Simulation summary

Crystal & System & Method & Remark & Result \\
\hline
a-Ga-Zn-O (cation ratio Ga:Zn = 2:1) & O atom (bonded to 3 Ga at 1.85 to 1.92 Å), melt-quench model no. 7, without defects & HSE06 on r²SCAN geometries & such values missed their lab check; a learned potential made the glass & quadrupole coupling C_Q of ¹⁷O 6.80 MHz \\
a-In-Ga-O (cation ratio In:Ga = 1:2) & O atom (bonded to 1 In and 2 Ga at 1.87 to 2.19 Å), melt-quench model no. 6, without defects & r²SCAN & such values missed their lab check; a learned potential made the glass & quadrupole coupling C_Q of ¹⁷O 5.02 MHz; field-gradient asymmetry η 0.63 \\